Within DFT (PBEsol), Hf2Zr5C3N4 [R3m] is found to have a N(E) within ~0.4 eV of E$_F$ of 0.244 states/eV per atom.